Computed values

According to hybrid DFT (HSE06), the scandium copper manganese germanide ScCuMnGe2 (space group I-4m2) (remark: doubtful) has an elastic tensor component C44 of 36.55 GPa, a VRH Poisson's ratio of 0.304, an aggregate compressional wave velocity V_P of 4.971 km s⁻¹, a transverse acoustic velocity v_T in polycrystalline form of 2.636 km s⁻¹ and a θ_D^el of 342.5 K.
According to PET-MAD-S 1.6 (machine-learned potential), the rubidium silver aluminum fluoride RbAgAlF6 (space group C2) (on the lattice of RbAgGaF6) has a wavenumber of the lowest-lying optical phonon at the Brillouin zone centre (negative if imaginary) of 55.33 cm⁻¹.
At the DFT-PBEsol level, Ga2CS (space group I-42d) shows a bulk modulus of 113 GPa.
At the DFT-PBEsol level, HfPdPb (space group F-43m) (remark: doubtful: the gap is so narrow that the bands may be inverted) shows a directionally averaged hole effective mass (harmonic mean) of 0.420 m0.
According to DFT (r2SCAN), the Ru-Cd-Al compound Ru3CdAl4 (space group Pmmm) has a crystal density of 7.688 g cm⁻³, a ⟨d_NN⟩ of 2.553 angstrom, an a-axis lattice constant of 3.101 angstrom, a lattice constant b of 4.252 angstrom, a cell length c of 8.576 angstrom and a mean bond length between the Cd site and its 14 nearest neighbours of 2.847 angstrom.
At the hybrid DFT (HSE06) level, the Nb-Pt-Ga compound NbPtGa (space group F-43m) (+2% uniaxial strain along [001], other dimensions held) shows a calculated E_g of 1.0 eV.
According to PBEsol+U, Mg2CdZnSeS3 (space group Cm) (remark: doubtful: it includes the strain energy of another functional's geometry) has an energy relative to the composition-weighted average of Mg2CdZnSe4 and Mg2CdZnS4 in their I-42m forms of 3.829 meV per atom.
At the Stillinger-Weber (force field) level, ordered HgS0.8Se0.2 (space group Cm) shows a bulk modulus of 65 GPa.
At the rev-vdW-DF2+SOC level, Mn2SnS4 (space group Cmmm) (+0.75% shear strain between [010] and [100]) shows a maximum atom-resolved spin moment of 4.161 μB and a magnitude of the largest atomic orbital magnetic moment of 0.007 μB.
According to DFT (r2SCAN), Hf2SnSiO8 (space group Cmm2) has a directionally averaged hole effective mass (harmonic mean) of 2.053 m0.
In experiments on GaS (P63/mmc), the formation enthalpy is -50 kcal/mol, or -1.08 eV/atom (298 K). At the r2SCAN+rVV10 level, GaS (space group R-3m) shows a ΔE_f of -0.8 eV atom⁻¹.
According to HISS, the Rh-Zn-In compound Rh2ZnIn (space group P4/mmm) (+1% biaxial strain in the (110) plane) has a D(E) averaged from about 0.2 eV below to about 0.2 eV above E_F of 0.243 states/eV per atom, an average electron speed at the Fermi level of 8.382 10⁵ m/s, an E_strain of 3.167 meV per atom and a mean biaxial stress (tension positive) of 3.340 GPa.